{"compound": "ordered Mg₀.₄Cd₀.₆S", "space_group": "R-3m", "method": "GW (G₀W₀@r2SCAN)", "calculated lowest direct band-gap energy E_dir [eV]": 2.186}
{"compound": "CsPbIrH6", "space_group": "P3m1", "method": "HSE06", "calculated lowest direct band-gap energy E_dir [eV]": 3.140}
{"compound": "BaBi₂O₄", "space_group": "C2/m", "method": "r2SCAN+D3(BJ)", "calculated lowest direct band-gap energy E_dir [eV]": 3.114}
{"compound": "ordered Si₀.₅Ge₀.₅", "space_group": "R-3m", "method": "optPBE-vdW", "calculated lowest direct band-gap energy E_dir [eV]": 0.359}
{"compound": "Rb3BrI2", "space_group": "P-3m1", "system": "on the lattice of K3BrI2", "method": "HSE06", "calculated lowest direct band-gap energy E_dir [eV]": 5.054}
{"compound": "NaGaIn₂I₆", "space_group": "R-3", "method": "HSE06", "calculated lowest direct band-gap energy E_dir [eV]": 1.513, "orientationally averaged effective hole mass (harmonic average) [mₑ]": 1.921}
{"compound": "SrPbTi2SnO8", "space_group": "Cm", "method": "HSE06", "calculated lowest direct band-gap energy E_dir [eV]": 3.632}
{"compound": "SrZrO₃", "space_group": "Pnma", "system": "under biaxial strain of +1% in the (001) plane", "method": "HISS", "calculated lowest direct band-gap energy E_dir [eV]": 6.142}